Computed values

Ca2FeCo3Si2P2 [C2, No. 5], (001) biaxial strain, ε = +2.4% by r2SCAN meta-GGA => longest distance from Fe to its first shell of neighbours 2.243 Å, strain normal to the (001) plane -0.879 %
FeAl [Imma, No. 74], external pressure of 6 GPa by r2SCAN meta-GGA (remark: doubtful: the cells may differ in a second way, such as a distortion that only some of them made, so their differences needn't come from the stated change) => longest distance from Fe to its first shell of neighbours 3.084 Å, change in volume -3.299 %
Sr3Fe2O5 [Immm, No. 71], external pressure of 4 GPa by r2SCAN meta-GGA => longest distance from Fe to its first shell of neighbours 1.965 Å, change in volume -3.963 %
FeB [Cmcm], -1.2% biaxial strain in the (001) plane by r2SCAN meta-GGA => longest distance from Fe to its first shell of neighbours 2.156 Å, strain normal to the (001) plane 0.723 %
FeAs2 [Pnnm, No. 58], external pressure of 8 GPa by r2SCAN meta-GGA => longest distance from Fe to its first shell of neighbours 2.329 Å, change in volume -4.661 %
TiFe2Co2Au [Imm2, No. 44] by r2SCAN meta-GGA (remark: doubtful) => longest distance from Fe to its first shell of neighbours 2.429 Å
FeNi2Te4 [C2/m, No. 12], (001) biaxial strain, ε = +2% by r2SCAN meta-GGA => longest distance from Fe to its first shell of neighbours 2.836 Å, strain normal to the (001) plane -1.331 %